Calculated properties

Task: estimate the r2SCAN meta-GGA result for a neutral vacant B site (VB) in YB [R-3m] (28-atom simulation cell, B-rich chemical potentials).
Answer: defect formation energy 2.20 eV

Task: estimate the HSE06 hybrid DFT result for neutral O at an interstitial site (O_i) in MgCdSSe [Cm] (36-atom cell, μi = μi(pure element)).
Answer: defect formation energy -0.60 eV